Within r²SCAN+rVV10, Rb3Ce3MgSe8 (R-3m) is found to have a spin polarisation of current of 100 %.

Within DFT (r2SCAN), Sc2Sn5 (Pmmn) is found to have a nearest neighbours (Sn–Sn) of 2.93 Å and a nearest neighbours (Sc–Sn) of 3.06 Å.

Y6CrGe2S14 (P1) was studied in DFT (r2SCAN), where its electron mass (at 23° from a) equals 4.8 m_e, its electron mass (at 10° from [110]) equals 7.3 m_e and its electron mass (at 6° from the normal to the ab plane) equals 31 m_e.

Within DFT (r2SCAN), Co3IrAl4 (P4/mmm) is found to have a site moments (Ir) of -0.06 μB.